Computed values

H-terminated Ge(111) (one H per surface Ge atom), etch step (*Ge)3GeF + HF(g) → (*Ge)2GeF2 + *GeH (HF breaking the Ge-Ge back bond), computational cell spanning 1.25 nm² in the surface plane; RPBE//r2SCAN+rVV10 (remark: not checked against measurements); adsorption energy before reaction (negative if bound) -0.18 eV; reaction energy (from the separated reactants to the product) 0.73 eV
a-SiO2 (4.1 OH/nm²), inhibitor layer of butylamine (bound by BuNH2 + OH* → C4H10N* + H2O), cell footprint 1.45 nm²; rev-vdW-DF2//r2SCAN+rVV10 (remark: r2SCAN+rVV10 missed its lab check on layers' densities and losses; one patch of a glass that a learned potential made; the slab has a lower form; this layer may not form); reaction energy per added molecule (from 0 to 0.7 per nm²) -0.01 eV; reaction energy per added molecule (from 0.7 to 1.4 per nm²) 0.17 eV; reaction energy per added molecule (from 1.4 to 2.1 per nm²) 0.16 eV; reaction energy per added molecule (from 2.1 to 2.8 per nm²) 0.16 eV
freestanding HfO2 membrane with (101) faces and 3 cation layers, derived from the polar oIII polymorph (Pca2_1), bare slab, polar direction along c, face labels follow the polarization of the bulk-truncated structure; HSE06 on r2SCAN+rVV10 geometries (remark: not checked against measurements; the film left that phase as it relaxed, and what it became depends on the search); excess energy per surface area (mean of both faces, relative to the crystal) 1.572 J/m²; energy relative to the bulk monoclinic (P21/c) phase 1262.8 meV per cation; vacuum level at the polarization's positive face minus that at its negative face 0.00 eV
amorphous InZnO_x (In/Zn = 5/1), O atom (bonded to 4 In and 1 Zn; 2.96 Å from the defect) at interstitial H (charge +1; as a hydroxyl; nearest metals In at 2.4 Å, Zn at 2.5 Å, In at 2.6 Å, Zn at 2.9 Å and In at 3.2 Å); HSE06 on r2SCAN geometries (remark: such values missed their lab check; a learned potential made the glass); quadrupole coupling C_Q of ¹⁷O 1.06 MHz